ordered GeSe0.75S0.25 (space group #2), H in an interstitial position (H_i), ordered alloy by r2SCAN+rVV10 → QTAIM charge of the H atom with the defect in the +1 charge state -0.26 e, QTAIM charge of the H atom with the defect in the -1 charge state -0.41 e
WCl4I2 + HI → WCl3I3 + HCl (gas-phase protonolysis) by ωB97X-D3(BJ) → reacting W-Cl bond length in reactant 1 2.28 angstrom, first-reactant Mayer bond order for the W–Cl bond that undergoes reaction 1.16, Hirshfeld atomic charge on tungsten in reactant 1 0.48 e, length of the hydrogen–iodine bond that reacts in the second reactant 1.61 angstrom, BO_Mayer(H–I) of the reacting bond in reactant 2 0.99
binding of SO4²⁻ to [VO(H2O)5]²⁺ yielding [VO(SO4)(H2O)4] + H2O in aqueous solution, ligand, in any protonation state: sulfate by PBE0-D3(BJ)/SMD//B3LYP-D4 with 12 explicit outer waters (remark: the same calculation in ωB97M-V/SMD missed its lab check; the method's mean absolute error on like measurements is 3.3 log units; a structure keeps a stray imaginary mode) → base-10 logarithm of the binding constant K at 25 °C 4.3
free-standing (001) slab of monoclinic (P21/c) HfO2 with 6 cation layers, 2×1 cell, bare, doped with 1 N for O and 1 F for O per 53 Å² cell, dopants in the outermost cation layer by r2SCAN+rVV10 (remark: not checked against measurements) → mean cation CN of N 4, average nearest-neighbor bond length of N 2.170 angstrom, mean N Bader charge -1.72 e, mean cation CN of F 2, average nearest-neighbor bond length of F 2.240 angstrom, mean F Bader charge -0.81 e
rhombohedral LaAlO3 (space group R-3c), vacancy of La, net spin 1 μB at charge -2 and 0 μB at charge -3 by r2SCAN (remark: depends on the cell's size) → ΔQ (-2/-3) 0.44 amu^½ Å, maximum displacement of any atom between the q = -2 and q = -3 geometries 0.02 angstrom
adsorbate-free Si0.25Ge0.75(001)-2×1, band of the antisymmetric B-H stretch of BH2 bonded to Si (one mode per cell) at the reacting site after the step BH3(g) → BH2* + H* (at the two atoms of one dimer (bare Si and bare Si)), computational cell 2.5 nm² in area by rev-vdW-DF2 (remark: not checked against measurements; the product may have lower forms) → infrared band strength per cell for out-of-plane polarisation 0.0 km/mol
hexagonal La2O3 (space group P-3m1), B migration by the interstitial mechanism, path: the lowest for long-range travel within one plane, charge -1 by PBEsol (remark: a change of spin could lower the barrier; a rival form or path lies close; not checked against measurements) → activation volume for migration (positive when the barrier increases with pressure) -14.1 Å3
Si–N bond scission by NH4⁺/HF2⁻ in water for the Si(OH)3-NHSi(OH)3 cluster model of silicon nitride, associative mechanism, 3 additional explicit waters, preformed etchant complex at 1 mol/L by r2SCAN-D4/SMD//B3LYP-D4 (remark: this method missed its lab check; the change with temperature is unreliable; ωB97M-V's Si-N barriers are far below those from measured etch rates) → log10 of the Eyring rate constant per bond (s⁻¹) at 80 °C and 1 M preassociated etchant 5.3
amorphous In-Ga-Zn oxide (In:Ga:Zn = 1:2:1), O atom (neighbours Ga at 1.85 Å (which has 4 O), Zn at 1.92 Å (4 O), In at 2.06 Å (4 O); 3.03 Å from the defect) at an O vacancy (charge 0; the missing O was bonded to 1 In, 1 Ga and 1 Zn; nearest metals Ga at 1.7 Å, Zn at 1.7 Å, In at 2.9 Å, Ga at 3.1 Å and Ga at 3.2 Å) by r2SCAN (remark: such values missed their lab check; a learned potential made the glass; includes a lasting rearrangement of the glass) → ¹⁷O quadrupole coupling C_Q (eQV_zz/h) 5.89 MHz, electric-field-gradient (EFG) asymmetry η 0.61
non-crystalline In–Ga–Zn oxide with [In]:[Ga]:[Zn] = 2:3:1, O atom (bonded to 2 In and 1 Ga; 3.34 Å from the defect) at an O vacancy (charge 0; the missing O was bonded to 1 In and 2 Ga; nearest metals Ga at 1.6 Å, Ga at 1.6 Å, In at 2.3 Å, Ga at 3.5 Å and Ga at 3.8 Å) by r2SCAN (remark: not checked against measurements; a learned potential made the glass; with the core hole its sign may differ) → initial-state ΔBE(O 1s) vs. the O mean in the defect-free film 0.55 eV, initial-state chemical shift of the O 1s XPS binding energy from the same atom's defect-free value 0.24 eV
Mo (space group Im-3m), cleavage through a sheet of Be on Mo sites in the (100) plane, 2.52 Be per nm² or 1 per 4 primitive cells of the plane, neutral cell, cut between atomic planes 1.58 Å apart by r2SCAN+rVV10 on r2SCAN geometries (remark: the same calculation in r2SCAN missed its lab check; r2SCAN probably overstates the clean faces' magnetism) → relaxed ΔW_sep per Be atom (bulk-to-surface E_seg, negative if embrittling) -1.61 eV, relative change in relaxed work of separation with respect to the pure crystal -8.7 %
Mn substituting for W at the coincidence interface of tetragonal WSi2(110) with Si-terminated 3C-SiC(111), substituting on the most compressed W site, one solute atom per 0.71 nm², matched at 4:9 surface cells, rotated by 0.2°, SiC strained by -1.7% and -2.5% by r2SCAN (remark: not checked against measurements; an idealized interface, with no sites tried inside the SiC) → segregation energy relative to a substitutional site in bulk WSi2 (negative = favorable segregation) -1.08 eV